Simulation summary

* diffusion of the pair of substitutional Cu and a vacancy on Al sites along the Σ5 (310)[001] symmetric tilt grain boundary in CsCl-type RhAl: r2SCAN (remark: not checked against measurements) defect segregation energy with respect to bulk RhAl (negative = bound) -0.29 eV